Calculated properties

DFT (r2SCAN) run on Ni4GeSi (Pmn21, no. 31), (0 1 0)-oriented surface, slab thickness = 15.0 Å finished: workfunction = 4.71 eV
rev-vdW-DF2 run on PdSb2 (Pa-3), (001) surface, 6.5 Å film (remark: doubtful) finished: workfunction = 4.71 eV